DFT results

α-SiO₂(0001) (quartz) with 9.7 geminal Si–OH groups per nm², F atom (bonded to O of the surface; accepting an H bond from O) of reacted F2 (split into FHO (with OH from the slab, with no bond to the surface) and F (on Si)), 0.70 nm⁻² coverage
functional: r²SCAN ΔSCF on r²SCAN+rVV10 geometries
remark: its lab check passed, but had no case like this; other products may be lower; less sure, as electrons probably drifted into a level that the hole pulls down
F 1s XPS binding energy referred to the vacuum level of the surface before adsorption and calibrated to a single measured peak: 692.88 eV